DFT results

(131̄)-oriented monoclinic Y₂(CN₂)₃ surface (space group C2/m, No. 12) by r2SCAN meta-GGA → γ_surf 0.53 J/m²